compound; space group; system; functional; remark; result
In4Al3P5Sb2; Cm; -; r²SCAN; -; "calculated widest gap near the Fermi level 0.928 eV; calculated gap between filled and empty levels 0.928 eV"
Sr2Cu3InGe4; P-4m2; Ga substituting for In, 1 in 4; LDA; -; density of states within about 0.4 eV of the Fermi level 0.323 states/eV per atom
Ta3Pd; Pm-3n, no. 223; neutral antisite palladium on the tantalum sublattice, 32-atom cell; r2SCAN+SOC; -; density of states within about 0.4 eV of the Fermi level 0.857 states/eV per atom
HfIrRhSn; I-4m2, no. 119; -; GGA-PBEsol; doubtful: the average over energy may be far from the value at the Fermi level itself, and can even change the other way; density of states within about 0.4 eV of the Fermi level 0.495 states/eV per atom
Mn2ZnO6; P-31m; (11-20) surface, 9.6 Å film; GGA-PBEsol; -; work function 6.45 eV
Co4Ru3Ni; P-4m2, no. 115; -; SOGGA; -; "density of states within about 0.4 eV of the Fermi level 1.416 states/eV per atom; spin polarisation near the Fermi level -16.78 %; largest spin moment on one atom 1.071 μB"
In7GaS8; Pm; -; PBEsol+D3; doubtful: it relaxed to a cell whose proportions differ from the given one's by over 8%; formation energy -0.70 eV/atom
Rh2AuIn; P4/mmm, no. 123; -; GGA-PBEsol; -; density of states within about 0.4 eV of the Fermi level 0.844 states/eV per atom
Nb3Mo3CN5; P3m1; neutral N vacancy (site 5 of 5), 48-atom cell; GGA-PBEsol; -; density of states within about 0.4 eV of the Fermi level 0.486 states/eV per atom
YMn2Ge2; I4/mmm, no. 139; neutral yttrium monovacancy, 25-atom cell; HISS; -; "density of states within about 0.4 eV of the Fermi level 0.236 states/eV per atom; spin polarisation near the Fermi level -17.57 %; net spin moment of the cell 40.96 μB; largest spin moment on one atom 4.233 μB"
KNa2YI6; R3, no. 146; neutral sodium monovacancy (site 2 of 2), 30-atom cell; RS-DDH; -; "calculated widest gap near the Fermi level 4.371 eV; calculated gap between filled and empty levels 0.000 eV; net spin moment of the cell 1 μB; largest spin moment on one atom 0.124 μB"
TiCoNi4Al4(010) surface; Cm, no. 8; 8.1 Å film; HISS; -; work function 4.85 eV
Cd2HgSe3; P21; neutral Se vacancy (site 2 of 3), 24-atom cell, from the pure elements; MACE-MPA-0 (machine-learned potential); -; formation energy 1.61 eV
RuPt2CuAl2; P-4m2, no. 115; neutral aluminum monovacancy (site 2 of 2), 24-atom cell; PBEsol+DMFT; -; "largest lasting moment of a d shell in the paramagnet 0.522 μB; largest instantaneous moment of a d shell 1.672 μB"
BaZn2AlGe; I4mm, no. 107; -; r2SCAN+SOC; -; volume 22.0 Å³/atom
YIrBi(10-10) surface; P-62m, no. 189; 13.1 Å film; GGA-PBEsol; -; surface energy 1.12 J/m2
Co4Se4BrCl3; P1; -; rVV10; doubtful: it relaxed to a cell whose proportions differ from the given one's by over 8%; formation energy -0.54 eV/atom
TeSe2; C2/m, no. 12; freestanding sheet, 1 layer; rVV10; -; ionization potential 5.47 eV
TaWMoSi6; I4mm, no. 107; neutral silicon monovacancy (next to 4 Mo, 5 Si and 1 W), 36-atom cell, from the pure elements; PET-OMAD-S (machine-learned potential); -; formation energy 2.63 eV
Ti2WAl9; Fmmm, no. 69; -; EAM (force field); doubtful: it relaxed to a cell whose proportions differ from the given one's by over 8%; "transverse speed of sound in a polycrystal 2.448 km/s; elastic Debye temperature 319.8 K"
TaMoS2Se2; -; I substituting for S (next to 2 Mo and 1 Ta) in a sheet, 1 in 12; PET-OMAD-S (machine-learned potential); -; substitution energy 0.52 eV
Cs2GeSe4; C2/m, no. 12; barium at the cesium position (site 2 of 2), 1 in 12; r²SCAN; -; "lattice constant a 15.30 Å; lattice constant b 7.717 Å; lattice constant c 10.08 Å; mean distance from the doped site to its 10 nearest neighbours 3.645 Å; change in volume per atom -2.059 %"
RuRh3(110) surface; P4/mmm, no. 123; 3.8 Å film; r²SCAN; -; surface energy 2.76 J/m2
CaAu10Ag2; P-1, no. 2; -; GGA-PBEsol; doubtful; density of states within about 0.4 eV of the Fermi level 0.254 states/eV per atom